Calculated properties

Zr2VAl3 in R-3m by PBEsol → transverse speed of sound in a polycrystal 4.095 km/s, elastic Debye temperature 522.4 K
AlBNAs in Pmm2 by PBEsol → transverse speed of sound in a polycrystal 3.843 km/s, elastic Debye temperature 556.7 K
AcLu3O6 in Cm, no. 8 by r2SCAN → transverse speed of sound in a polycrystal 2.214 km/s, elastic Debye temperature 306.0 K
Ti3Ru3IrRh2Al3 in Imm2, no. 44 by PBEsol → transverse speed of sound in a polycrystal 3.753 km/s, elastic Debye temperature 519.4 K
Sr2La2Ag2Se3S3 in Cm, no. 8 by PET-OMAD-S (machine-learned potential) → transverse speed of sound in a polycrystal 1.767 km/s, elastic Debye temperature 199.5 K
Sr2K3TlO4 in Cm, no. 8 by MACE-MPA-0+D3(BJ) (machine-learned potential) → transverse speed of sound in a polycrystal 1.935 km/s, elastic Debye temperature 232.0 K
Ba2SrSO6 in Fm-3m, no. 225 by LDA → transverse speed of sound in a polycrystal 3.418 km/s, elastic Debye temperature 480.3 K
Pb2Cd2S3Te in Pm, no. 6 by PBEsol → transverse speed of sound in a polycrystal 1.163 km/s, elastic Debye temperature 127.0 K
YScP2 in P4/mmm, no. 123 by LDA → transverse speed of sound in a polycrystal 3.996 km/s, elastic Debye temperature 488.0 K
GaAsS3Se in P1 by PBEsol → transverse speed of sound in a polycrystal 1.870 km/s, elastic Debye temperature 213.9 K
InAl2P2Sb in Cm, no. 8 by r2SCAN → transverse speed of sound in a polycrystal 3.152 km/s, elastic Debye temperature 357.9 K
Zr2AlB6 in R-3m, no. 166 by PET-OMAD-S (machine-learned potential) → transverse speed of sound in a polycrystal 5.803 km/s, elastic Debye temperature 893.2 K
Ta4NiIr7 in C2/m, no. 12 by MACE-MPA-0 (machine-learned potential) → transverse speed of sound in a polycrystal 2.707 km/s, elastic Debye temperature 364.0 K
CsTlAg2Br3Cl in P1, no. 1 by PBEsol → transverse speed of sound in a polycrystal 0.870 km/s, elastic Debye temperature 90.26 K
Ca2Zn4Al3Ga in C222 by PET-OMAD-S (machine-learned potential) → transverse speed of sound in a polycrystal 2.932 km/s, elastic Debye temperature 366.1 K
Zn2HfSnO6 in R3, no. 146 by PBEsol0 → transverse speed of sound in a polycrystal 2.595 km/s, elastic Debye temperature 389.3 K